DFT results

1. Ti-Cu compound TiCu2 (space group Cmcm), element: H: DFT-r2SCAN average binding energy Eb of H in the voids of the host lattice 0.19 eV atom⁻¹, volumetric strain ΔV/V0 due to filling with H 4.7 %, hydrogen uptake in atoms per formula unit 1, energy above competing phases after full H insertion 116 meV/atom, volume expansion per absorbed hydrogen atom 1.9 Å3
2. yttrium scandium copper germanide (YScCu2Ge2) (space group P-3m1), element: H: DFT-r2SCAN average binding energy Eb of H in the voids of the host lattice 0.14 eV atom⁻¹, volumetric strain ΔV/V0 due to filling with H 3.8 %, energy above competing phases after full H insertion 61 meV/atom, absolute value of the volume change per inserted hydrogen atom 2.0 Å3, average binding energy per inserted H atom 0.14 eV
3. Lu-Ag compound LuAg (space group Pm-3m), element: H: DFT-r2SCAN average binding energy Eb of H in the voids of the host lattice 0.22 eV atom⁻¹, volumetric strain ΔV/V0 due to filling with H 17.7 %, hydrogen uptake in atoms per formula unit 2, energy above competing phases after full H insertion 305 meV/atom, volume expansion per absorbed hydrogen atom 3.9 Å3
4. Ca-Cu-In compound Ca2Cu2In (space group Immm), element: H: DFT-r2SCAN average binding energy Eb of H in the voids of the host lattice 0.38 eV atom⁻¹, volumetric strain ΔV/V0 due to filling with H 11.8 %, hydrogen uptake in atoms per formula unit 4, energy above competing phases after full H insertion 129 meV/atom